DFT results

Calculations on Cu₂InAlSeS₃ in P1, No. 1 with r2SCAN yield a lattice thermal conductivity κa at room temperature from r2SCAN BTE calculations of 5.80 W/m·K, a lattice thermal conductivity along the b axis at room temperature (BTE, r2SCAN) of 5.54 W/m·K, a κL,c(300 K) from DFT (r2SCAN) + phonon BTE of 5.60 W/m·K, a phonon MFP at 50% of cumulative κL at room temperature from the Boltzmann transport equation with r2SCAN of 170.7 nm, an isotropic average of the lattice thermal conductivity tensor at room temperature without isotopic disorder (phonon Boltzmann equation, r2SCAN meta-GGA) of 5.67 W/m·K and a fractional four-phonon contribution to the inverse lifetime of heat-carrying phonons at room temperature from Boltzmann transport theory at the r2SCAN level of 12.7 %.